ωB97M-V//ωB97X-D3(BJ) predicts that gaseous RuF2Cl2 (name: dichlorodifluororuthenium) (remark: a ground state's spin is unsure) has an electronic energy of the quintet relative to the triplet of 0.04 eV and an electronic energy of the singlet relative to the triplet of -0.01 eV. RPBE predicts that S segregant at the Al-terminated Mo(110)/α-Al₂O₃(0001) coincidence interface (1 solute per 0.77 nm², 11:4 surface unit cell match, twist angle 7.1°, Al₂O₃ strain 2.4% and -3.9%) (remark: the same calculation in r2SCAN missed its lab check; an idealized interface, with no sites tried inside the Al2O3; the cell's two interfaces act on each other across the thin layer) has a Rice-Wang change in the work of separation per solute atom (negative if embrittling) (solute on the Mo fracture surface) of -1.96 eV. scalar-relativistic r2SCAN predicts that the He + Re system (two neutral atoms in free space) (lowest-energy state found, zero impact parameter, as a function of c.m. collision energy) (remark: not checked against measurements; lacks spin-orbit coupling, which matters here) has a distance of closest approach (at 1 eV) of 1.920 Å, a distance of closest approach (at 3 eV) of 1.524 Å, a distance of closest approach (at 10 eV) of 1.160 Å, a distance of closest approach (at 30 eV) of 0.916 Å and a distance of closest approach (at 100 eV) of 0.667 Å. RPBE on rescaled rev-vdW-DF2 geometries gives interstitial S in the subsurface of Al/Ir-terminated IrAl(110) (S in its lowest-energy position at 2.15–4.3 Å depth, 2.0 atoms nm⁻²) (remark: the same calculation in rev-vdW-DF2 missed its lab check on pure metals; a whole plane shifted sideways, so it may depend on the slab's size) an absorption energy (S taken from gaseous H2S minus H2, negative if exothermic) of 5.63 eV and an energy relative to S on the surface of 6.76 eV.